Simulation summary

r2SCAN+SOC predicts that CrHfAs2 (space group P-3m1) has a magnetic moment of 0.0 μB per atom.

HSE06 predicts that VSe (space group P63/mmc) (-2% uniaxial strain along [0001]) (remark: not the ground state) has a magnetic moment of 1.5 μB per atom.

WC gives Ti3WAu2 (space group P4/mmm) (remark: doubtful) a magnetic moment of 0.2 μB per atom.

HISS gives hexagonal MnPd5 (space group P-62m) ([1-100]–[11-20] shear strain: +4.5%) (remark: not the ground state) a magnetic moment of 1.0 μB per atom.